| crystal | symmetry | theory | result |
|---|---|---|---|
| Y4Ge | I41/amd | r²SCAN | largest site-resolved magnetic moment 0.16 μ_B; μ_0M_s 0.00 T; magnitude of the spin polarisation P at the Fermi energy 0.00 %; energy of the lowest non-ferromagnetic order relative to the ferromagnetic state -5 meV per magnetic atom |
| Li5CoFe2O8 | C2 | r²SCAN+U | mean atomic volume 8 Å3/atom |